DFT results

* tetragonal CaSnO₂ in P4mm: GLLB-SC theoretical Eg 3.03 eV
* TaMoSe₄, sheet, uniaxial ΔL/L0 = -1% along the in-plane direction orthogonal to a shortest lattice vector: DFT (LDA) theoretical Eg 0.00 eV
* rhombohedral InAlO₃ in R3c, under biaxial strain of +4.5% in the (0001) plane: PBE+D3 theoretical Eg 1.74 eV
* tetragonal ordered Mg₀.₈Cd₀.₂O in I4/mmm: DFT-PBEsol theoretical Eg 1.34 eV
* cubic Ni₃GaN in Pm3̄m, keeping the Mn₃GaN lattice: AM05 theoretical Eg 0.00 eV
* CsCl-type CsI: DFT-PBE theoretical Eg 3.79 eV [measured: band gap = 6.2 eV]
* KAlSiO4 in P31c, -1% biaxial strain in the (0001) plane: GLLB-SC theoretical Eg 8.71 eV
* orthorhombic ordered Hf₀.₂₅Ti₀.₇₅O₂ in Cmmm, (100) in-plane biaxial strain of +3%, no out-of-plane cell relaxation: GFN1-xTB (tight binding) theoretical Eg 1.43 eV
* cubic ordered W₃Ga₀.₅Al₀.₅ in Pm3̄: DFT (LDA) theoretical Eg 0.00 eV
* orthorhombic LiCuO in Cmme: DFT-PBE theoretical Eg 1.15 eV
* tetragonal WO₂F in P4/mmm: PBE+U theoretical Eg 0.00 eV
* trigonal ZrNbN₂ in P3m1, strained +1.5% in shear between [11̄00] and [0001]: DFT (LDA) theoretical Eg 0.00 eV
* orthorhombic ordered Sn₀.₅Si₀.₅O₂ in C222₁: DFT (r2SCAN) theoretical Eg 3.58 eV
* cubic BaSeO₄ in F4̄3m, external pressure of 2.5 GPa: HSE06@PBE theoretical Eg 5.30 eV
* CsAu3S2 in P-3m1: HSE06@PBE theoretical Eg 2.40 eV
* tetragonal Sc₂V₂IrCu in P4/mmm: DFT-PBE theoretical Eg 0.00 eV
* orthorhombic Ca₂In₂O₅ in Ima2, under biaxial strain of +1% in the (001) plane: DFT-PBE theoretical Eg 0.95 eV
* alpha-quartz SiO₂: HSE06@PBE theoretical Eg 7.79 eV [measured: band gap = 9.0 eV (quartz, approximate)]
* cubic CuCr₂S₄ in Fd3̄m: revPBE theoretical Eg 0.00 eV [measured: band gap = 0 eV (spinel, metallic, no gap)]
* LiNbO3-type MgSiO₃, -0.8% uniaxial strain parallel to [11̄00]: HSE06@PBE theoretical Eg 7.50 eV [measured: unstrained MgSiO3 (enstatite, Pbca): band gap = 8.8 eV (300 K, normal-incidence specular reflectance)]
* tetragonal CuSn₂ZnO₄ in P4mm: DFT (r2SCAN) theoretical Eg 0.00 eV
* 4H-Ge, external pressure of 6 GPa: PBE0 theoretical Eg 1.45 eV
* trigonal Ti₃Ta₂Cu₅ in P3m1: LDA (VWN) theoretical Eg 0.00 eV
* beta-Si₃N₄: HSE06@PBE theoretical Eg 5.72 eV [measured: Si3N4 (amorphous): band gap = 5.0 eV (approximate value)]
* trigonal ordered Ga₀.₅Sc₀.₅N in P3m1, keeping the GaAlN₂ lattice: DFT (LDA) theoretical Eg 3.24 eV
* orthorhombic LiSe₂O₂Cl in Imm2: PBEsol+D3 theoretical Eg 0.67 eV
* anatase TiO2 in I41/amd, +3% biaxial strain in the (001) plane: r²SCAN0 theoretical Eg 4.43 eV [measured: unstrained TiO2 (anatase, I41/amd): band gap = 3.2 eV (bulk value)]
* SbOBr, sheet: DFT (r2SCAN) theoretical Eg 2.01 eV
* MoVSe₄, sheet: DFT (r2SCAN) theoretical Eg 0.00 eV
* rhombohedral PbLaSn₂O₆ in R32: DFT (LDA) theoretical Eg 0.00 eV
* tetragonal Fe₃Co₂Mn in P4/mmm: LAK theoretical Eg 0.00 eV
* rhombohedral Hg₂PBr in R3m, under biaxial strain of -1.5% in the (0001) plane: PBE+D3(BJ) theoretical Eg 0.00 eV